First-principles data

bare C54-TiSi2(001), reaction Hf(NMe2)4 → C8H23HfN4* + H* (by C-H scission; Hf(NMe2)4 = tetrakis(dimethylamido)hafnium) at a full inhibitor layer of pyridine (bound by pyridine → C5H4N* + H*; 3.8 per nm²), 1.57 nm² cell, gas at 10 Pa
functional: transition-state theory on optB88-vdW//r2SCAN+rVV10
remark: not checked against measurements; the slab has a lower form; with estimated vibrations
Arrhenius activation energy E_a with the adsorbed state as initial state, T = 250 °C: 2.35 eV
log10(k/s⁻¹) from the adsorbed state at 250 °C: -14.5
log k_b (base 10, backward reaction, s⁻¹) at 250 °C: 2.8
decadic logarithm of the reaction probability per incident molecule at 250 °C: -25.8